DFT results

Nb2Si (I4/mcm, No. 140), in the Zr2Si lattice by DFT (LDA) → density of states within about 0.2 eV of the Fermi level 0.743 states/eV per atom
NbMo2Pt (P4/mmm, No. 123) by DFT-HSE06 → density of states within about 0.2 eV of the Fermi level 0.792 states/eV per atom, mean Fermi velocity 5.868 10⁵ m/s
PtCoNi2Si2 (P4mm, No. 99), in the PtPdNi2Si2 lattice by DFT-HSE06 → density of states within about 0.2 eV of the Fermi level 0.125 states/eV per atom, spin polarisation near the Fermi level 35.22 %, largest spin moment on one atom 1.508 μB
EuMn2P2 (P-3m1, No. 164), in the EuMn2As2 lattice by r2SCAN+SOC → density of states within about 0.2 eV of the Fermi level 0.999 states/eV per atom, largest spin moment on one atom 6.413 μB, largest orbital moment on one atom, in size 0.334 μB
Zr3V3SiAs2 (P-62m, No. 189), in the Zr3Ti3SiAs2 lattice by MS-PBEl → density of states within about 0.2 eV of the Fermi level 0.598 states/eV per atom, spin polarisation near the Fermi level 13.89 %, largest spin moment on one atom 1.529 μB
HfZr2Ru3 (P4/mmm, No. 123), -1.5% strain applied along the [001] axis by DFT (LDA) → density of states within about 0.2 eV of the Fermi level 0.311 states/eV per atom
VP4 (vanadium tetraphosphide) (C2/c, No. 15), (100) in-plane biaxial strain of -1.6% by DFT-PBEsol → density of states within about 0.2 eV of the Fermi level 0.431 states/eV per atom, energy relative to the unstrained cell 6.005 meV/atom, mean in-plane stress, positive in tension -4.093 GPa
Ti3Zn2Sn (P4/mmm, No. 123) by HSEsol → density of states within about 0.2 eV of the Fermi level 0.607 states/eV per atom
Ba2HgCu (R3m, No. 160) by DFT-HSE06 → density of states within about 0.2 eV of the Fermi level 0.825 states/eV per atom, mean Fermi velocity 3.841 10⁵ m/s
Pt3B2 (R-3c) by M11-L → density of states within about 0.2 eV of the Fermi level 0.132 states/eV per atom
Sc2CuAg (P4/mmm, No. 123) by vdW-DF-cx (remark: doubtful) → density of states within about 0.2 eV of the Fermi level 0.751 states/eV per atom, mean Fermi velocity 3.656 10⁵ m/s
A15 Ta3Sn, -1% strain applied along the [111] axis by DFT-PBEsol → density of states within about 0.2 eV of the Fermi level 1.152 states/eV per atom
CaIrP (P-6m2, No. 187) by WC → density of states within about 0.2 eV of the Fermi level 0.658 states/eV per atom, mean Fermi velocity 5.117 10⁵ m/s
Ba3CuN2O (P4/mmm, No. 123) by DFT-r2SCAN (remark: doubtful: a missing or small moment may come from starting with too little spin, or none) → density of states within about 0.2 eV of the Fermi level 0.499 states/eV per atom
Li2Pb (Cmcm, No. 63) by optB86b-vdW → density of states within about 0.2 eV of the Fermi level 0.273 states/eV per atom
VB (vanadium monoboride) (Pnma, No. 62), in the MnB lattice by DFT-r2SCAN → density of states within about 0.2 eV of the Fermi level 0.219 states/eV per atom
L12 CrCo3 by DFT-HSE06 (remark: doubtful: the cells may be in different spin or electronic states, so their differences needn't come from the stated change) → density of states within about 0.2 eV of the Fermi level 0.230 states/eV per atom, spin polarisation near the Fermi level -76.90 %, largest spin moment on one atom 3.489 μB
CaYSeS (R3m, No. 160) by TM → density of states within about 0.2 eV of the Fermi level 0.349 states/eV per atom, mean Fermi velocity 6.240 10⁵ m/s
Mg4RhAg (P4/mmm, No. 123), at 1.5 gigapascals by LAK → density of states within about 0.2 eV of the Fermi level 0.267 states/eV per atom
rocksalt lanthanum monoxide (Fm-3m, No. 225), (001) in-plane biaxial strain of -1.5% by LAK → density of states within about 0.2 eV of the Fermi level 0.504 states/eV per atom, mean Fermi velocity 7.090 10⁵ m/s, energy relative to the unstrained cell 6.978 meV/atom, mean in-plane stress, positive in tension -4.377 GPa
AuPd4In (P3m1, No. 156) by r2SCAN+SOC → density of states within about 0.2 eV of the Fermi level 0.894 states/eV per atom
MgRuPdIn (F-43m, No. 216), (111) in-plane biaxial strain of -0.8% by DFT-r2SCAN → density of states within about 0.2 eV of the Fermi level 0.392 states/eV per atom, mean Fermi velocity 6.017 10⁵ m/s, energy relative to the unstrained cell 1.907 meV/atom, mean in-plane stress, positive in tension -2.440 GPa
VPd2Cu (P4/mmm) by rev-vdW-DF2 → density of states within about 0.2 eV of the Fermi level 0.872 states/eV per atom, mean Fermi velocity 3.528 10⁵ m/s
Ti3MoN4 (P-6m2, No. 187), in the W3MoN4 lattice by DFT-HSE06 → density of states within about 0.2 eV of the Fermi level 0.351 states/eV per atom